Calculated properties

[LDA] monoclinic nickel diphosphide, +1.6% (100) biaxial strain (remark: without LO-TO splitting): maximum zone-center phonon frequency (no LO-TO splitting) = 447 cm-1